First-principles data

## TcTlCsFCl$_5$ (#99)
r²SCAN results
density of states within about 0.4 eV of the Fermi level: 0.860 states/eV per atom
energy relative to the Imm2 order: -10.80 meV/atom

## Mg2NCl (P-6m2)
r²SCAN results
density of states within about 0.4 eV of the Fermi level: 0.711 states/eV per atom